DFT results

Within PET-OMAD-S (machine-learned potential), GaScY<sub>6</sub>N<sub>8</sub> (No. 12) is found to have a mean atomic volume of 13.3 Å^3/atom. Within PET-MAD-S 1.6 (machine-learned potential), TaW7 (C2/m) (-1.5% biaxial strain in the (001) plane) is found to have an E<sub>strained</sub> − E<sub>unstrained</sub> of 9.002 meV/atom and a mean biaxial stress (tension positive) of -6.087 GPa. Within HSE06, In2Ga2SSe3 (P3m1) (-3% biaxial strain in the (0001) plane) is found to have a calculated smallest valence-to-conduction band gap at the same k-point of 2.006 eV. Within PBEsol, Ruddlesden-Popper strontium orthostannate (No. 139) (remark: without LO-TO splitting) is found to have a highest optical phonon frequency at Γ of 698 cm-1. Within rVV10, CoCdH3 (Cmcm) (at 4 GPa) is found to have a mean atomic volume of 8.5 Å^3/atom. Within PBEsol, GeSi2O6 (C222) (+1.6% uniaxial strain along [001]) (remark: doubtful) is found to have a smallest first-neighbour distance of germanium of 1.750 Å and a longest center-to-vertex distance in the Ge coordination polyhedron of 1.750 Å. Within PET-OMat-S+D3(BJ) (machine-learned potential), Ga4TeSe2S (P3m1) is found to have a formation energy of -0.50 eV/atom. Within PBE, Cr2Fe2C (P4/mmm) (remark: doubtful) is found to have an a-axis lattice constant of 3.681 Å, a cell length c of 3.835 Å, a D<sub>calc</sub> of 7.277 g/cm^3, an average nearest-neighbor distance ⟨d<sub>NN</sub>⟩ of 2.008 Å, a smallest first-neighbour distance of chromium of 1.917 Å and a longest center-to-vertex distance in the Cr coordination polyhedron of 2.658 Å. Within r2SCAN+rVV10, PtTe (No. 166) (-2.4% isotropic strain within the (10-10) plane) is found to have an average DOS within approximately ±0.2 eV of the Fermi level of 0.445 states/eV per atom, a mean Fermi velocity ⟨v<sub>F</sub>⟩ of 8.477 10⁵ m/s, an E<sub>strained</sub> − E<sub>unstrained</sub> of 8.401 meV/atom and a mean biaxial stress (tension positive) of -2.382 GPa. Within PBE+U, K2Ge2Cr2O7 (P1) is found to have a net spin moment of 0.00 Bohr magnetons per atom. LiCNi3 (Pm-3m) was studied in PBE (remark: without LO-TO splitting), where its highest optical phonon frequency at Γ equals 605 cm-1. Within r²SCAN, Co<sub>7</sub>Mo<sub>3</sub>Ti<sub>3</sub> (No. 160) (+1.5% isotropic strain within the (11-20) plane) is found to have an a-axis lattice constant of 4.743 Å, a cell length c of 25.78 Å, a D<sub>calc</sub> of 8.480 g/cm^3, an average nearest-neighbor distance ⟨d<sub>NN</sub>⟩ of 2.461 Å, a smallest first-neighbour distance of titanium of 2.536 Å and a longest center-to-vertex distance in the Ti coordination polyhedron of 2.918 Å. Within PBE, CdPbSeTe (No. 156) is found to have a formation energy of -0.42 eV/atom. WZrSb<sub>2</sub>O<sub>2</sub> (No. 8) was studied in PBE, where its average DOS within approximately ±0.4 eV of the Fermi level equals 0.489 states/eV per atom. NbWMo2S8 (Imm2) was studied in optB86b-vdW, where its average DOS within approximately ±0.4 eV of the Fermi level equals 0.226 states/eV per atom. Within PBEsol, LaSiGeTaO8 (I-4m2) is found to have an a-axis lattice constant of 6.951 Å, a cell length c of 6.132 Å, a D<sub>calc</sub> of 6.148 g/cm^3, an average nearest-neighbor distance ⟨d<sub>NN</sub>⟩ of 1.801 Å, a smallest first-neighbour distance of oxygen of 1.672 Å and a longest center-to-vertex distance in the O coordination polyhedron of 1.767 Å.